{"compound": "SnSi5C3Ge3", "space_group": "Pmm2", "method": "DFT-r2SCAN", "density of states within about 0.4 eV of the Fermi energy [states/eV per atom]": 0.076}